With r²SCAN, we obtain for rhombohedral Sr3SeO6 (R-3, No. 148) a valence-band hole effective mass within the ab plane of 4.4 m₀ and a hole effective mass along the c axis of 3.8 m₀. With r2SCAN+rVV10, we obtain for tetragonal Rb2AlBr5 (I4mm, No. 107) a valence-band hole effective mass within the ab plane of 1.4 m₀ and a hole effective mass along the c axis of 28 m₀. Calculations on tetragonal Li2PbMgO4 (I-4m2, No. 119) with r²SCAN yield a valence-band hole effective mass within the ab plane of 2.1 m₀ and a hole effective mass along the c axis of 2.2 m₀. Calculations on tetragonal Cs2RbScF6 (I4/m, No. 87) with r²SCAN yield a valence-band hole effective mass within the ab plane of 26 m₀ and a hole effective mass along the c axis of 38 m₀. With r2SCAN+rVV10, we obtain for monoclinic C6H8N2O4S (P2_1/m, No. 11) a hole effective mass along [010] of 4.0 m₀ and a hole effective mass mh* at 6° from [100] of 37 m₀. Calculations on monoclinic Sb4O5Cl2 (P2_1/c, No. 14) with r2SCAN+rVV10 yield a hole effective mass at 8° from the a* axis of 0.50 m₀, a hole effective mass along [010] of 0.59 m₀ and a hole mass 8° off the c-axis of 0.81 m₀. With r2SCAN+rVV10, we obtain for monoclinic BiKrF7 (P2_1/c, No. 14) a hole effective mass along [010] of 9.3 m₀ and an effective hole mass 24° away from the [10−1] direction of 14 m₀. Calculations on CaY2O4 (Cmcm) with r²SCAN yield a hole effective mass along the c axis of 0.73 m₀, a hole effective mass along [010] of 8.6 m₀ and an a-axis hole effective mass of 11 m₀. Calculations on monoclinic K3H2I3 (C2/m, No. 12) with r2SCAN+rVV10 yield a hole effective mass at 6° from the a* axis of 1.7 m₀, a hole effective mass along [010] of 2.5 m₀ and a hole mass 6° off the c-axis of 4.8 m₀. With r2SCAN+rVV10, we obtain for triclinic C12H10N2O5 (P-1, No. 2) a hole effective mass along [010] of 25 m₀. With r2SCAN+rVV10, we obtain for tetragonal K5CoO2Se (P4/mmm, No. 123) a valence-band hole effective mass within the ab plane of 17 m₀. Calculations on BaZnOSe (P63mc) with r²SCAN yield a valence-band hole effective mass within the ab plane of 0.89 m₀ and a hole effective mass along the c axis of 2.7 m₀.